| Formula | Space group | Case | Method | Workfunction [eV] |
|---|---|---|---|---|
| calcium rhodium nickel silicide (CaRhNiSi2) | #119 | (100) face, thickness t = 7.9 Å | GGA-PBEsol | 4.10 |